Calculated properties

formula; case; theory; remark; result
thermal RuAl ALD (substrate: Al/Ru-terminated RuAl(110), first pulse: RuCl₄, second pulse: Al(CH₃CH(CH₂)CH₃)3); doses: 10 Pa for 2 s then 100 Pa for 10 s, with 5 s purges; a mean-field microkinetic model on rev-vdW-DF2 (worse than guessing on published processes); "this model missed its lab check; growth from the precursor alone may be false; no growth of RuAl; that may be false, as this functional puts deposition too far uphill"; "net Al growth per cycle (100 °C) 0.00 atoms/nm²; net Ru growth per cycle (100 °C) 0.00 atoms/nm²"
thermal ALD of CuAl2 on Al/Cu-terminated θ-CuAl2(101) from Cu(P(CH3)3)Cp, then AlH(CH3)2; doses: 10 Pa for 2 s then 100 Pa for 10 s, with 5 s purges; a mean-field microkinetic model on rev-vdW-DF2 (worse than guessing on published processes); "this model missed its lab check; the precursor already loosens a ligand as it lands; the model has no sink for the precursor's carbon, so any that stays limits growth; saturation is unsure, as dense layers rebuild the surface; unlimited, CVD-like growth from an endless supply of gas, off the film's composition, with solid C favoured; the amount may depend on the film's assumed reach; the co-reactant alone keeps depositing its own metal"; "net Al growth per cycle (100 °C) 460 atoms/nm²; net Cu growth per cycle (100 °C) 37 atoms/nm²; net Al growth per cycle (200 °C) 67000 atoms/nm²; net Cu growth per cycle (200 °C) 34 atoms/nm²; net Al growth per cycle (300 °C) 1.6e+06 atoms/nm²; net Cu growth per cycle (300 °C) 40 atoms/nm²"
thermal ALD of CuAl on Al/Cu-terminated η2-CuAl(001) (axes b < c < a) from [Cu(iPr-amd)]2, then Al(CH3)3, then H2; doses: 10 Pa for 2 s then 100 Pa for 10 s then 100 Pa for 10 s, with 5 s purges, iPr-amd: N,N'-diisopropylacetamidinate; a mean-field microkinetic model on RPBE//rev-vdW-DF2 (worse than guessing on published processes); "this model missed its lab check; growth from the precursor alone may be false; the precursor already loosens a ligand as it lands; the model has no sink for the precursor's carbon, so any that stays limits growth; saturation is unsure, as dense layers rebuild the surface; no growth of CuAl, with solid C favoured; that may be false, as this functional puts deposition too far uphill; not yet steady"; "net Al growth per cycle (200 °C) 0.015 atoms/nm²; net Cu growth per cycle (200 °C) 0.042 atoms/nm²"
thermal ALD of NiAl on Al-terminated NiAl(100) from Ni(dmap)2, then AlH(CH3)2; doses: 10 Pa for 2 s then 100 Pa for 10 s, with 5 s purges, dmap: 1-dimethylamino-2-propoxide; a mean-field microkinetic model on optB88-vdW//rev-vdW-DF2 (worse than guessing on published processes); "this model missed its lab check; growth from the precursor alone may be false; the precursor already loosens a ligand as it lands; the model has no sink for the precursor's carbon, so any that stays limits growth; saturation is unsure, as dense layers rebuild the surface; unlimited, CVD-like growth from an endless supply of gas, off the film's composition, with solid C favoured; the co-reactant alone keeps depositing its own metal; not yet steady"; "net Al growth per cycle (300 °C) 190000 atoms/nm²; net Ni growth per cycle (300 °C) 25000 atoms/nm²"
thermal ALD of Ni2Al3 on Al-terminated Ni2Al3(10-11) from Ni(Me-amd)2, then AlCl3, then H2; doses: 10 Pa for 2 s then 100 Pa for 10 s then 100 Pa for 10 s, with 5 s purges, Me-amd: N,N'-dimethylacetamidinate; a mean-field microkinetic model on rev-vdW-DF2 (worse than guessing on published processes); "this model missed its lab check; growth from the precursor alone may be false; the precursor already loosens a ligand as it lands; the model has no sink for the precursor's carbon, so any that stays limits growth; saturation is unsure, as dense layers rebuild the surface; no growth of Ni2Al3, with solid AlN favoured; that may be false, as this functional puts deposition too far uphill; not yet steady"; "net Al growth per cycle (400 °C) 0.00 atoms/nm²; net Ni growth per cycle (400 °C) 0.00 atoms/nm²"